Task: estimate the HSE06 hybrid DFT result for Ba4BiAuGa6Se10S6 in Pm.
Answer: computed smallest valence-to-conduction band separation at the same k-point 0.85 eV

Task: estimate the r2SCAN meta-GGA result for Mo2HfN4 in Pnnm.
Answer: crystal density 8.99 g/cm3, ΔE vs. competing phases -98 meV/atom, cohesive energy (E_coh) 6.35 eV atom⁻¹ and Fermi-level density of states 0.01 per eV per atom

Q: What does HSE06 hybrid DFT give for monoclinic CaSi2O5?
A: The computed smallest valence-to-conduction band separation at the same k-point is 7.27 eV.

Q: What does r2SCAN meta-GGA give for Co2La4LiNaO12 in P-1?
A: The magnetization M is 0.20 μB/atom.